With r2SCAN with HSE06 band edges, we obtain for interstitial S in Mg2CdS3 (space group Fdd2, No. 43) (at the chemical potential limit most favorable to the defect) a ΔEf(q = +4) with the Fermi energy at the VBM of 0.50 eV, a ΔEf(q = +3) with the Fermi energy at the VBM of 0.41 eV, a ΔEf(q = +2) with the Fermi energy at the VBM of 0.29 eV, a ΔEf(q = +1) with the Fermi energy at the VBM of 0.76 eV, a ΔEf(q = 0) with the Fermi energy at the VBM of 1.41 eV and a ΔEf(q = -2) with the Fermi energy at the VBM of 8.04 eV.